First-principles data

| Crystal | Symmetry | System | Method | Remark | Result |
|---|---|---|---|---|---|
| triclinic C18H10Cl2O2S2 | P-1 | at 1 GPa | mBJ | doubtful | m_e* 5.80 m_0 |
| trigonal ordered MoSSe0.5Te0.5 | P3m1 | -3% biaxial strain in the (0001) plane, other dimensions held | HSE03 | - | theoretical band gap 0.91 eV |
| C15 ZrCo2 | Fd-3m | +1% biaxial strain in the (001) plane | DFT-PBEsol | - | density of electronic states g(E) within roughly 0.2 eV on either side of the Fermi level 1.256 states/eV per atom; energy relative to the unstrained structure 2.639 meV atom⁻¹; average in-plane stress (σ_xx + σ_yy)/2 (tensile > 0) 3.086 GPa |
| orthorhombic Ti5TaCo6 | Cmmm | - | PET-OMat-S (machine-learned potential) | - | lowest optical-branch frequency at the BZ center (negative for an imaginary mode) 103.9 cm⁻¹ |
| monoclinic La2SSe2 | C2/m | - | AM05 | - | atomic volume 33.2 Å3/atom |
| cubic Ag3TlHfS4 | P-43m | - | hybrid DFT (HSE06) | - | bulk modulus K 33 GPa |
| tetragonal BaLaTi2O6 | P4/mmm | at 10 GPa | BLYP | - | theoretical band gap 0.00 eV |
| Hf3S4Te2 | P-3m1 | - | DFT (LDA) | doubtful: it includes the strain energy of another functional's geometry | E_form -1.39 eV/atom |
| Mg5Zr4 | I4/mmm | -1% biaxial strain in the (110) plane | DFT-PBEsol | - | density of electronic states g(E) within roughly 0.2 eV on either side of the Fermi level 0.741 states/eV per atom; energy relative to the unstrained structure 1.236 meV atom⁻¹; average in-plane stress (σ_xx + σ_yy)/2 (tensile > 0) -0.949 GPa |
| double perovskite Ba2MnWO6 | - | - | AM05 | not the ground state | total magnetic moment per atom 0.50 μB/atom |
| ErSeI | Pmmn | +1% biaxial strain in the (001) plane | rVV10 | not the ground state | atomic volume 34.8 Å3/atom |
| Sc5AgS8 | F-43m | -1% biaxial strain in the (111) plane | LAK | - | theoretical band gap 1.87 eV |
| antifluorite Mg2Ge | Fm-3m | +2% biaxial strain in the (111) plane | DFT (r2SCAN) | - | energy relative to the unstrained structure 6.659 meV atom⁻¹; average in-plane stress (σ_xx + σ_yy)/2 (tensile > 0) 2.488 GPa |
| Pd2CoNiSb8 | P-1 | +1.5% biaxial strain in the (001) plane, other dimensions held | BEEF-vdW | - | theoretical band gap 0.00 eV |
| trigonal CaCu2Se2 | P-3m1 | - | PET-OMAD-S (machine-learned potential) | - | lowest optical-branch frequency at the BZ center (negative for an imaginary mode) 55.70 cm⁻¹ |
| hexagonal VNbCo6 | P-6m2 | on the lattice of VCrCo6 | r2SCAN-L | - | density of electronic states g(E) within roughly 0.2 eV on either side of the Fermi level 0.777 states/eV per atom |